DFT results

## rhombohedral B2AsSb (R3m)
PBEsol results
lattice constant a: 3.543 Å
lattice constant c: 17.39 Å
density: 5.753 g/cm³
mean distance to the nearest neighbour: 2.116 Å
shortest distance from Sb to its first shell of neighbours: 2.201 Å
longest distance from Sb to its first shell of neighbours: 2.270 Å

## trigonal InAl2PAs2 (P3m1)
PBEsol results
lattice constant a: 4.058 Å
lattice constant c: 9.969 Å
density: 4.084 g/cm³
mean distance to the nearest neighbour: 2.445 Å
shortest distance from P to its first shell of neighbours: 2.375 Å
longest distance from P to its first shell of neighbours: 2.445 Å

## tetragonal scandium aluminum nitride (ScAlN2) (P4/mmm)
PBEsol results
lattice constant a: 3.034 Å
lattice constant c: 4.311 Å
density: 4.183 g/cm³
mean distance to the nearest neighbour: 2.145 Å
shortest distance from Sc to its first shell of neighbours: 2.145 Å
longest distance from Sc to its first shell of neighbours: 2.155 Å

## rhombohedral ZnSiN2 (zinc silicon nitride) (R3m), +1.5% biaxial strain in the (0001) plane
PBE+D3(BJ) results
lattice constant a: 3.103 Å
lattice constant c: 15.48 Å
density: 4.687 g/cm³
mean distance to the nearest neighbour: 1.790 Å
shortest distance from Si to its first shell of neighbours: 1.657 Å
longest distance from Si to its first shell of neighbours: 1.657 Å

## calcite CaCO3 (R-3c), at 5 GPa
r2SCAN results
lattice constant a: 4.979 Å
lattice constant c: 16.31 Å
density: 2.848 g/cm³
mean distance to the nearest neighbour: 1.492 Å
shortest distance from Ca to its first shell of neighbours: 2.315 Å
longest distance from Ca to its first shell of neighbours: 2.315 Å
observed: CaCO3 (R-3c) at ambient pressure: density 2.7 g/cm³ (298 K); CaCO3 (calcite, R-3c) at ambient pressure: a = 4.989, c = 17.08 Å (X-ray powder diffraction)

## MAX-phase Ti2CGe, +2% biaxial strain in the (0001) plane
PBEsol results
lattice constant a: 3.114 Å
lattice constant c: 12.72 Å
density: 5.606 g/cm³
mean distance to the nearest neighbour: 2.275 Å
shortest distance from C to its first shell of neighbours: 2.124 Å
longest distance from C to its first shell of neighbours: 2.124 Å
observed: unstrained Ti2CGe (H-phase, P63/mmc): a = 3.079, c = 12.93 Å (X-ray diffraction); unstrained Ti2CGe (P63/mmc): density 5.68 g/cm³ (theoretical density from lattice parameters)

## rock-salt niobium carbide (Fm-3m), at 5 GPa
PBEsol results
lattice constant a: 4.426 Å
density: 8.039 g/cm³
mean distance to the nearest neighbour: 2.213 Å
shortest distance from C to its first shell of neighbours: 2.213 Å
longest distance from C to its first shell of neighbours: 2.213 Å
change in volume: -1.498 %
observed: NbC (cubic, Fm-3m) at ambient pressure: density 7.82 g/cm³ (theoretical (fully dense)); NbC (fcc, Fm-3m) at ambient pressure: a = 4.47 Å (298 K)

## φ-AgIn2 (I4/mcm), +0.5% biaxial strain in the (001) plane
PBEsol results
lattice constant a: 6.861 Å
lattice constant c: 5.579 Å
density: 8.535 g/cm³
mean distance to the nearest neighbour: 2.895 Å
shortest distance from Ag to its first shell of neighbours: 2.790 Å
longest distance from Ag to its first shell of neighbours: 2.947 Å
observed: unstrained AgIn2 (CuAl2 type, I4/mcm): a = 6.883, c = 5.615 Å

## Cd2ZnS3 (P3m1)
PBEsol results
lattice constant a: 4.000 Å
lattice constant c: 9.908 Å
density: 4.674 g/cm³
mean distance to the nearest neighbour: 2.421 Å

## cubic Li2O (lithium oxide) (Fm-3m), +2.4% biaxial strain in the (111) plane
PBEsol results
lattice constant a: 4.640 Å
density: 1.988 g/cm³
mean distance to the nearest neighbour: 1.963 Å
shortest distance from O to its first shell of neighbours: 1.963 Å
longest distance from O to its first shell of neighbours: 2.024 Å
strain normal to the (111) plane: -1.268 %
observed: unstrained Li2O (Fm-3m): density 2 g/cm³ (293 K); unstrained Li2O (anti-fluorite, Fm-3m): a = 4.611 Å (298 K)

## ZrPtGe (F-43m), at 3 GPa
PBEsol results
lattice constant a: 6.091 Å
density: 10.55 g/cm³
mean distance to the nearest neighbour: 2.638 Å
shortest distance from Zr to its first shell of neighbours: 2.638 Å
longest distance from Zr to its first shell of neighbours: 2.638 Å
change in volume: -1.793 %

## tetragonal indium aluminum phosphide (In2AlP3) (I-4m2)
PBEsol results
lattice constant a: 4.056 Å
lattice constant c: 17.21 Å
density: 4.098 g/cm³
mean distance to the nearest neighbour: 2.461 Å